Simulation summary

With DFT (r2SCAN), we obtain for tetragonal Pt8Ag [I4/mmm, tetragonal] (constrained to the Pt8Cu lattice) a mean NN distance of 2.760 angstrom and an average Ag-site bond length (12 nearest neighbors) of 2.761 angstrom.
Calculations on hexagonal ScAuO2 [P63/mmc, hexagonal] with DD-r2SCANH yield a theoretical band gap of 3.4 eV.
With DFT (PBEsol), we obtain for orthorhombic In3AlP3As [Amm2, orthorhombic] (remark: doubtful) a mean clamped-ion dielectric constant of 10.93 and a direction-averaged n(0) of 3.306.
With PET-MAD-S 1.6 (machine-learned potential), we obtain for orthorhombic Cu2GeTe3 (copper germanium telluride) [Imm2, orthorhombic] (ε_biax = -1% in the (010) plane) a frequency of the lowest Γ-point optical mode (negative values denote imaginary frequencies) of 51.78 cm^-1.